DFT results

r2SCAN meta-GGA run on LuWN3 (P21/m) finished: average volume per atom = 14.8 Å3/atom
r2SCAN meta-GGA run on LuLaO3 (Pnma), +2% uniaxial strain along [100] (remark: without LO-TO splitting) finished: highest phonon wavenumber at q = 0 (without LO–TO splitting) = 622 cm^-1
r2SCAN meta-GGA run on NaO3 (P2_1), -1% uniaxial strain along [001] finished: min. optical phonon freq. at Γ (imag. as negative) = 76.57 cm^-1
GGA-PBEsol run on ordered In0.2Al0.8P0.8Sb0.2 (R3m) (remark: doubtful: the gap is so narrow that the bands may be inverted) finished: directionally averaged hole effective mass (harmonic mean) = 0.278 m_e
SevenNet-l3i5+D3(BJ) (machine-learned potential) run on Zn2SrF6 (C2/m) (remark: without LO-TO splitting) finished: highest phonon wavenumber at q = 0 (without LO–TO splitting) = 458 cm^-1
GGA-PBEsol run on Li3AgCl4 (R3m) finished: average volume per atom = 21.4 Å3/atom
GGA-PBEsol run on Al3Ca2Ge (P-6m2) (remark: without LO-TO splitting) finished: highest phonon wavenumber at q = 0 (without LO–TO splitting) = 407 cm^-1
HLE17 run on Ca2BN2H (R-3m) finished: average electron effective mass = 2.41 m_e
PET-OMAD-S (machine-learned potential) run on AgCuSr2 (P4/mmm) finished: shear modulus (VRH average) = 16.82 GPa, modulus of elasticity (Hill average) = 42.87 GPa, C11 = 53.52 GPa, C12 = 20.14 GPa, C13 = 21.04 GPa, C33 = 53.73 GPa
HSE06 hybrid DFT run on NbTaSrBa3O9 (P3m1) finished: calculated bandgap = 4.65 eV
r2SCAN+D3(BJ) run on BaCd3Sn2O8 (Pm) (remark: doubtful: it includes the strain energy of another functional's geometry) finished: formation energy per atom = -1.79 eV atom⁻¹
vdW-DF-cx run on CrMoV2 (F-43m) finished: density of states within about 0.2 eV of the Fermi energy = 0.909 states/eV per atom, avg. Fermi velocity vF = 4.829 10⁵ m/s